DFT results

| Formula | Symmetry | System | Theory | Third-order force as a percentage of the second-order force for classical thermal displacements | Four-phonon share of heat-carrying phonon scattering in per cent | Percentage contribution of tunneling to thermal conductivity |
|---|---|---|---|---|---|---|
| rhombohedral ordered Cd0.8Zn0.2S | R3m | 300 K | r2SCAN | 23 | 28 | 2 |
| tetragonal Pb3O4 (red lead) | P42/mbc | 300 K | r2SCAN | 18 | 22 | 16 |
| Ca5SeS4 | C2/m | at 300 K | r2SCAN | 17 | 10 | 3 |
| Ca3Pd2 | R-3 | at 600 K | r2SCAN | 27 | 11 | 29 |
| cubic ordered Ba0.25Ca0.75F2 | Pm-3m | 300 K | r2SCAN | 20 | 10 | 19 |
| monoclinic Ag1 Cu1 F6 Ga1 | C2/c | 300 K | r2SCAN | 22 | 17 | 33 |
| monoclinic Ag1 Sr1 Te3 Y1 | P21/m | 300 K | r2SCAN+rVV10 | 22 | 10 | 13 |
| tetragonal ordered Mg0.5Cd0.5GeP2 | I-4 | 300 K | r2SCAN | 17 | 9 | 1 |
| monoclinic S6 Sb3 Y1 | P21/m | 300 K | r2SCAN+rVV10 | 18 | 12 | 15 |
| monoclinic F7 Sn1 Y1 | P21/c | 600 K | r2SCAN | 25 | 22 | 47 |
| tetragonal Al2 S8 Zn5 | I-4m2 | 300 K | r2SCAN | 19 | 8 | 1 |
| cubic Cr1 Sb1 Te1 | P213 | 300 K | r2SCAN | 17 | 6 | 1 |
| Sr2AgPtO6 | P21/c | at 300 K | r2SCAN | 20 | 9 | 16 |
| monoclinic Cu1 Nb1 O3 | P21/c | 300 K | r2SCAN | 18 | 12 | 20 |
| Ca4Ta2O9 | P-3c1 | at 600 K | r2SCAN | 22 | 8 | 25 |
| monoclinic B18 C1 Sc1 Si4 | C2/m | 300 K | r2SCAN | 13 | 9 | 4 |